Calculated properties

rev-vdW-DF2 gives the band of the O-H stretch of weakly hydrogen-bonded OH bonded to Si (one mode per cell) at the reacting site before the step Ta-O-H* + HfCl4 → Ta-O-HfCl3* + HCl (earlier: TaCl5 binds at O-H and loses Cl as HCl, then H2O replaces the grafted group's Cl with OH, releasing HCl (four times)) on α-cristobalite SiO₂(101) with a single-silanol density of 4.9 nm⁻² (supercell cross-section 1.6 nm²) (remark: not checked against measurements) a surface-normal component of the infrared intensity per cell of 16 km/mol.

RPBE on r²SCAN geometries gives Li migration by the interstitial mechanism in NbSi2 (space group P6222) (remark: not checked against measurements) a diffusion barrier along [100] of 1.06 eV, a migration energy for three-dimensional diffusion of 1.37 eV and a transition-state solution energy of Li, highest saddle, vs. elemental bulk Li of 3.45 eV.

LAK on r²SCAN geometries gives an O atom (bonded to 1 In and 2 Ga; 3.56 Å from the defect) at an O vacancy holding one H (charge +1; as H on metal; the missing O was bonded to 1 In and 2 Ga; nearest metals Ga at 1.8 Å, In at 2.2 Å, Ga at 2.5 Å, Ga at 3.4 Å and Ga at 3.8 Å) in a-InGaZnO (In:Ga:Zn = 2:3:1) (remark: such values missed their lab check; a learned potential made the glass) a ¹⁷O quadrupole coupling constant (C_Q) of 4.64 MHz.

PBEsol predicts that ZrO₂:(Sr,Mo) in the polar Pca2₁ phase, on 6.25% and 6.25% of cation sites respectively (no applied stress, one quasirandom Zr₂₈Sr₂Mo₂O₆₄ supercell, single-domain homogeneous reversal by way of the T phase (P4_2/nmc)) (remark: not checked against measurements) has a ΔE between final and initial polarization states, E_final − E_initial, with dopants kept on their original sites of -11.1 meV per formula unit and a spontaneous polarization Ps (half the switched charge along c) of 50.5 μC/cm².

r²SCAN gives F trapped at a vacancy of C in NbC (space group Fm-3m) (F next to 6 Nb and 12 C, including the vacancy's formation, F taken from F2 gas, removed C referred to the pure element) (remark: not checked against measurements; the defect's cell may have distorted, which slightly raises its energy) an energy of solution ΔE_sol (ZPE not included) of -2.67 eV and a solution energy E_sol including zero-point energy of -2.66 eV.

r²SCAN ΔSCF on r²SCAN+rVV10 geometries predicts that a Cl atom (in Cl2Si; bonded to Si; one of 2 alike) of the adsorbed product of the step SiCl3* → SiCl2* + Cl* (earlier: Si2Cl6 dissociates at its bond to SiCl3; SiCl3 = trichlorosilyl) on Ge(100)-p(2×2) (clean, buckled dimers) (surface coverage 0.78 nm⁻²) (remark: its lab check passed, but had no case like this; the product may have lower forms) has a Cl 2p3/2 binding energy (referenced to the vacuum level of the adsorbate-free surface, calibrated to one measured line) of 203.94 eV.

HSE06 gives amorphous indium gallium oxide (1:2 In:Ga) with one O replaced by Cl (at an O site originally bonded to Ga at 1.79 Å, Ga at 1.83 Å) (remark: a learned potential made the glass; not checked against measurements; one site in one model) a Fermi level, counted upwards from the conduction band minimum, at which the ion takes two electrons and parts into a neutral O vacancy and a distant ion (charge +1) of -0.19 eV.

HSE06 on r²SCAN geometries predicts that an O atom (bonded to 3 In and 1 Zn; 3.91 Å from the defect) at interstitial H (charge +1; as a hydroxyl; nearest metals In at 2.4 Å, In at 2.4 Å, Ga at 2.4 Å, Zn at 2.6 Å and Zn at 3.2 Å) in a-InGaZnO (In:Ga:Zn = 3:1:2) (remark: such values missed their lab check; a learned potential made the glass) has a ¹⁷O quadrupole coupling constant (C_Q) of -2.17 MHz.

r²SCAN with semicore states gives a Ga atom (bonded to 4 O at 1.80 to 1.92 Å) in amorphous GaZnO_x (Ga/Zn = 5/1) (pristine, quenched model 6) (remark: such values missed their lab check; a learned potential made the glass) a gallium-71 quadrupolar coupling C_Q of -30.4 MHz.

DD-PBE0 on HSE06 geometries predicts that Mg on C's site next to N on C's site in C (space group Fd-3m) (charge +1, spin 1, about C3v symmetry, nucleus: C with 4 C at 1.49 to 1.56 Å, 1.49 Å from the atom with the most spin, mean of 6 alike) has an A_iso(¹³C) of -6.28 MHz, a dipolar part of the ¹³C hyperfine interaction, (A∥ − A_iso)/2 of 1.36 MHz and a spin-up minus spin-down electron count in the atom's Voronoi cell of 0.012 electrons.

transition-state theory with Eckart tunneling on CCSD(T)//ωB97X-D3(BJ) gives the gas-phase reaction WOF₃I + HI → WOF₂I₂ + HF (remark: the same calculation in ωB97M-V missed its lab check on rates; its basis overbinds saddles with such heavy atoms, so the barrier is probably too low) a log10(k∞/cm³ molecule⁻¹ s⁻¹) at 100 °C of -20.5, a log10(k∞/cm³ molecule⁻¹ s⁻¹) at 200 °C of -19.2, a log10(k∞/cm³ molecule⁻¹ s⁻¹) at 300 °C of -18.2 and a log10(k∞/cm³ molecule⁻¹ s⁻¹) at 400 °C of -17.6.

HSE06 at r²SCAN's lattice gives the C(O)–Sr(Hf) pair in HfZrO₄ (space group Pc, #7) (polar orthorhombic phase, Hf and Zr in alternate (001) planes, charge -2, at a 4-fold site of O, C1 symmetry, local vibrational mode: the only one, an asymmetric Zr-C-Hf stretch) (remark: its lab check passed, but had no case like this) a harmonic wavenumber of 887 cm-1.

HSE06 gives the Ga(Si)–Crᵢ pair in Si (charge +1, spin 2, about Cs symmetry, nucleus: Si with 4 Si at 2.33 to 2.36 Å, 4.85 Å from the atom with the most spin, mean of 2 alike) (remark: the isotropic part lacks core polarization) a Fermi-contact hyperfine coupling a for silicon-29 of -5.23 MHz and an anisotropic part b of the silicon-29 hyperfine interaction (where A∥ = a + 2b) of -0.34 MHz.

r²SCAN predicts that Si (Fd-3m) with V on 0.781% of the Si sites (3.9×10²⁰ cm⁻³) (periodic array of neutral dopants, at the undoped r2SCAN lattice, no spin-orbit coupling) (remark: not checked against measurements; its carriers are neither clearly free nor bound) has a calculated doping-induced change in the separation of the host-like conduction and valence band edges of 0.048 eV.

PBEsol ΔSCF on r²SCAN+rVV10 geometries predicts that a C atom (in C14H17Ru; bonded to 2 C, and to 3 Ta of the surface) of reacted Ru(EtCp)2 (split into C14H17Ru (on Ta) and H (on Ta)) on bare Ta(110) (coverage 0.81 per nm²) (remark: not checked against measurements; other products may be lower) has a core-level C 1s binding-energy shift (relative to C bonded to H, 2 C and Ru in gaseous Ru(EtCp)2, the higher in binding energy of 2 such, after adding the adsorbate-free surface's work function) of -0.95 eV.

ωB97M-V/SMD//B3LYP-D4 predicts that the oxidation of the Ge–Si bond in Ge(SiH₃)₂(OH)-SiH₃ (a cluster model of SiGe) by aqueous H₂O₂ in the presence of HCl (3 extra waters included explicitly, relative to the preassociated etchant at 1 M, multistep oxidation path) (remark: this method missed its lab check; the change with temperature is unreliable; ωB97M-V's barriers for Ge and SiGe are far above those from measured etch rates) has a free energy of activation ΔG_act (80 °C, max. rise from reactants or any prior minimum) of 92.4 kJ/mol and a log10 of the reaction rate per bond in 1/s from the Eyring equation at 80 °C with the preassociated etchant complex at 1 M of -0.8.

PBEsol ΔSCF on r²SCAN+rVV10 geometries predicts that a surface Co atom (bonded to 9 Co, and to B of the adsorbate; level with the adsorbate-free surface's top heavy atom) beside the adsorbed product of the step B2H6 → H* + B2H5* (B2H6 dissociates at its B-H bond) on clean Co(0001) surface (surface coverage 1.19 nm⁻²) (remark: its lab check passed, but had no case like this; the product may have lower forms; about the mean of a spin-split line) has a Co 2p3/2 relative binding energy (substrate line set to zero) of -0.12 eV.

r²SCAN ΔSCF on r²SCAN+rVV10 geometries gives an N atom (bonded to 2 C and Hf; one of 2 alike) of intact adsorbed Hf(NEtMe)4 on Mo(110), with half a layer of O in threefold hollows (2×1) (coverage 0.55 per nm²) (remark: its lab check passed, but had no case like this; at best metastable, as a reacted form is lower) an EB(N 1s) (EF = 0, calibrated to one experimental line) of 397.32 eV.

r²SCAN+rVV10 gives the reaction Si-Si + HCl → Si-Cl + H-Si of one molecule with one Si-Si bond in amorphous Si₄₀O₇₀ cell representing SiOₓ at x = 1.75 (lowest located in a site search for this bond type) (remark: barely checked against measurements; the glass is a bond-switching model; probably about 0.2 eV too low, to judge by coupled cluster on molecules) a relative TS energy ΔETS (w.r.t. the gas-phase reactant and guest-free glass) of 0.92 eV.

r²SCAN gives an O atom (bonded to 2 In and 1 Zn; 3.33 Å from the defect) at an O vacancy (charge +2; the missing O was bonded to 2 In, 1 Ga and 1 Zn; nearest metals Zn at 2.3 Å, Ga at 2.3 Å, In at 2.4 Å, In at 2.4 Å and Zn at 3.7 Å) in a-InGaZnO₄ (cooling rate 3 K/ps) (remark: not checked against measurements; a learned potential made the glass; without the cell's charged background, about 0.2 eV higher per unit of positive charge; with the core hole its sign may differ) an initial-state oxygen 1s core-electron binding energy minus its mean value in the film without defects of -0.38 eV and a defect-induced initial-state shift in the O 1s binding energy of the same atom of 0.17 eV.

PBEsol on HSE06 geometries predicts that the P(Si)–Ti(Si) pair in beta-Si₃N₄ (space group P6₃/m, #176) (charge 0, spin 1/2, about C1 symmetry, nucleus: P with 4 N at 1.58 to 1.67 Å, part of the defect, 3.01 Å from the atom with the most spin) (remark: the isotropic part lacks core polarization; in a test radical the isotropic part was over 25% off the all-electron value) has a ³¹P Fermi contact hyperfine constant of 198 MHz and an axial hyperfine parameter b of phosphorus-31 (with A∥ = a + 2b) of 6.71 MHz.

rev-vdW-DF2 gives an ordered monolayer of the amine C12H27N (R-NH2 → RNH2*, R = dodecyl) on wurtzite ZnO, clean (101̄0) surface (2.98 × 10¹⁴ molecules/cm², 1 per cell) (remark: not checked against measurements) a grafting energy per molecule from the vapour onto the ungrafted surface (favourable when negative) of -2.40 eV and a SAM formation energy per area vs the unfunctionalized surface and gas-phase precursor (favorable when negative) of -7.2 eV/nm².

r²SCAN gives a Ga atom (neighbours O at 1.77, 1.87 and 1.90 Å; H at 1.74 Å; nearest metal Ga at 3.15 Å; 1.74 Å from the defect) at an O vacancy holding one H (charge +1; as H on metal; the missing O was bonded to 1 In and 2 Ga; nearest metals Ga at 1.8 Å, Ga at 1.9 Å, In at 2.4 Å, Ga at 3.2 Å and Ga at 3.5 Å) in amorphous In-Ga-Zn oxide (In:Ga:Zn = 1:4:1) (remark: not checked against measurements; a learned potential made the glass; without the cell's charged background, about 0.2 eV higher per unit of positive charge; with the core hole its sign may differ) an initial-state gallium 1s core-electron binding energy minus its mean value in the film without defects of 0.59 eV and a defect-induced initial-state shift in the Ga 1s binding energy of the same atom of 0.61 eV.

r²SCAN predicts that a vacancy of F next to interstitial H in CaF2 (space group Fm-3m) (charge 0, Td symmetry, local vibrational mode: the only one, 3-fold degenerate) (remark: the H fills the vacancy) has a fractional contribution of the defect's hydrogen atom to the kinetic energy of the mode of 0.98.